compound	space group	method	result
HfTi5N5 (hafnium titanium nitride)	C2/m, monoclinic	DFT-r2SCAN	cell volume per atom 10.8 Å3/atom
BaCuB2O5	C2, monoclinic	r²SCAN+U	theoretical lowest direct bandgap 2.59 eV